First-principles data

DFT-r2SCAN run on NbIrAl in P-62m finished: density of states at the Fermi energy including spin-orbit interaction = 0.43 per eV per atom, cohesive energy including spin-orbit coupling = 6.17 eV/atom
DFT-r2SCAN run on Au3InSb in Cmcm finished: density of states at the Fermi energy including spin-orbit interaction = 0.28 per eV per atom
DFT-r2SCAN run on Al4Pt3Ca2Ge in P-4m2 finished: density of states at the Fermi energy including spin-orbit interaction = 0.40 per eV per atom
DFT-r2SCAN run on Au4IrY5 in P4/mmm finished: density of states at the Fermi energy including spin-orbit interaction = 0.54 per eV per atom
DFT-r2SCAN run on GaPtMgCa in Amm2 finished: density of states at the Fermi energy including spin-orbit interaction = 0.38 per eV per atom
r²SCAN+rVV10 run on Bi3Ca4Sr2O2 in I4/mmm finished: density of states at the Fermi energy including spin-orbit interaction = 0.31 per eV per atom
DFT-r2SCAN run on AuTi2C in Cmcm finished: density of states at the Fermi energy including spin-orbit interaction = 0.67 per eV per atom
DFT-r2SCAN run on InPt6Zr in P4/mmm finished: density of states at the Fermi energy including spin-orbit interaction = 0.49 per eV per atom